DFT results

Calculations on Fe3Hf2Ru (P63/mmc) with r²SCAN yield an interband contribution to ε_2 at 0.5 eV of 65, an interband contribution to ε_2 at 0.75 eV of 50, an interband contribution to ε_2 at 1 eV of 40, an interband contribution to ε_2 at 1.25 eV of 36, an interband contribution to ε_2 at 1.5 eV of 36 and an interband contribution to ε_2 at 2 eV of 30.